## Ag2 Hg1 S4 Si1 (Pmn21, orthorhombic), In_Hg defect, 1 in 4
WC results
remark: doubtful: it includes the strain energy of another functional's geometry
substitutional energy: 0.42 eV

## double perovskite strontium aluminum tantalate (Fm-3m, cubic), Cu_Ta defect, 1 in 4
r²SCAN results
substitutional energy: 12.56 eV

## In7 Te10 (R32, rhombohedral), Mg_In defect (site 1 of 3), 1 in 14
MACE-MPA-0 (machine-learned potential) results
substitutional energy: -0.49 eV

## In2 Mg3 Pd4 (P-3m1, trigonal), Ga_In defect, 1 in 8
r²SCAN results
substitutional energy: -0.01 eV

## CdF2 (P42/mnm), In substituting for Cd, 1 in 8
r²SCAN results
substitutional energy: 0.21 eV

## Mo2 O9 Zn3 (P21/m, monoclinic), Bi_Mo defect (site 2 of 2), 1 in 4
r²SCAN+rVV10 results
remark: doubtful: it includes the strain energy of another functional's geometry
substitutional energy: 7.73 eV

## Mo1 Sn2 (I4/mcm, tetragonal), Al_Sn defect, 1 in 16
AM05 results
remark: doubtful: it includes the strain energy of another functional's geometry
substitutional energy: 0.35 eV

## Cu3Au-type PtNi3, Mg_Pt defect, 1 in 8
r²SCAN results
substitutional energy: 0.15 eV

## La2PtN2 (I4/mmm), P substituting for N, 1 in 10
GGA-PBEsol results
substitutional energy: 1.05 eV

## Mg2Si (magnesium silicide) (Pnma, orthorhombic), Ga_Si defect, 1 in 16
MS-PBEl results
remark: doubtful: it includes the strain energy of another functional's geometry
substitutional energy: 0.18 eV

## Ag3 Sr5 (Fmmm, orthorhombic), Ba_Sr defect (4-fold site), 1 in 20
r²SCAN+SOC results
remark: doubtful: it includes the strain energy of another functional's geometry
substitutional energy: 0.10 eV

## C11b Ti2Pd, Al_Pd defect, 1 in 9
PET-OMat-S (machine-learned potential) results
substitutional energy: 0.70 eV

## chalcopyrite cadmium germanium phosphide, Fe_Ge defect, 1 in 8
r²SCAN results
substitutional energy: 1.34 eV

## Ge4 Hf1 N8 Si1 (R3m, rhombohedral), C_N defect (next to 1 Si), 1 in 32
HSE06 results
remark: doubtful: it includes the strain energy of another functional's geometry
substitutional energy: 3.33 eV

## Au1 P1 Sr1 (P63/mmc, hexagonal), Ni_Au defect, 1 in 8
PET-OMat-S (machine-learned potential) results
substitutional energy: 0.21 eV

## Cu1 Ga2 V1 (P4/mmm, tetragonal), Ag_Cu defect, 1 in 8
SOGGA results
remark: doubtful: it includes the strain energy of another functional's geometry
substitutional energy: 0.69 eV

## AlB2-type scandium diboride, P_B defect, 1 in 16
rSCAN results
remark: doubtful: it includes the strain energy of another functional's geometry
substitutional energy: -0.26 eV

## Hg1 Mg2 Se5 Zn2 (I-4m2, tetragonal), P_Se defect (next to 4 Mg), 1 in 25
HSE06 results
substitutional energy: 3.48 eV

## As2 Ge1 Te4 (R-3m, rhombohedral), Sc_Te defect (3-fold site), 1 in 16
rVV10 results
remark: doubtful
substitutional energy: -1.30 eV

## Mg3Y3Cu2Zn (P31m), Pd substituting for Cu, 1 in 6
GGA-PBEsol results
substitutional energy: -1.44 eV

## Ag1 Sc1 Se4 Zr1 (Imma, orthorhombic), Lu_Sc defect, 1 in 4
SevenNet-0 (machine-learned potential) results
substitutional energy: -0.32 eV

## Al5 Cu1 Ta2 (P4/mmm, tetragonal), Mn_Cu defect, 1 in 4
HSE06 results
remark: doubtful: it includes the strain energy of another functional's geometry
substitutional energy: -0.08 eV

## Ni2 Si3 Zr2 (P21/m, monoclinic), Hf_Zr defect (9-fold site), 1 in 8
r²SCAN+SOC results
substitutional energy: 0.45 eV

## Ga1 Pd2 Rh1 Sc4 (R-3m, rhombohedral), Cu_Pd defect, 1 in 8
HSE06 results
remark: doubtful: it includes the strain energy of another functional's geometry
substitutional energy: 1.38 eV

## Ga3 N2 Y7 (P2/m, monoclinic), Si_Ga defect (12-fold site), 1 in 6
r²SCAN results
substitutional energy: 0.20 eV

## Al6 Cu1 Ni1 Pt2 (Cm, monoclinic), Au_Pt defect (next to 8 Al, 2 Cu and 1 Pt), 1 in 6
HSE06 results
substitutional energy: 2.07 eV

## Ca6 Ni1 Sb2 (P-62m, hexagonal), Sn_Sb defect, 1 in 12
r²SCAN+SOC results
remark: doubtful: it includes the strain energy of another functional's geometry
substitutional energy: 1.20 eV

## Ge1 Se5 Sn4 (I4, tetragonal), Pb_Ge defect, 1 in 4
PET-OMat-S (machine-learned potential) results
substitutional energy: -0.69 eV

## B2 Ca1 Ni7 Sr2 (C2/m, monoclinic), Cu_Ni defect (6-fold site), 1 in 21
HSE06 results
remark: doubtful: it includes the strain energy of another functional's geometry
substitutional energy: -0.01 eV

## Ca3 La1 O12 Ti4 (Pm, monoclinic), N_O defect (site 4 of 8), 1 in 24
SevenNet-l3i5 (machine-learned potential) results
substitutional energy: 2.95 eV

## PdAg3 (P63/mmc), Zn substituting for Ag, 1 in 18
AM05 results
remark: doubtful: it includes the strain energy of another functional's geometry
substitutional energy: -0.60 eV

## beta-aluminum titanate (Cmcm, orthorhombic), Sb_Ti defect, 1 in 6
r²SCAN+rVV10 results
substitutional energy: 7.42 eV